ZnMn4S2Te3 (R3m) by PBEsol → ΔHf -0.13 eV per atom